DFT results

Crystal, Symmetry, Theory, Remark, Mixing enthalpy with respect to I-42d MgSiP₂ and I-42d MgSiAs₂ [meV atom⁻¹]
Mg₂Si₂AsP₃, C2, SCAN+rVV10, doubtful: it includes the strain energy of another functional's geometry, 2.598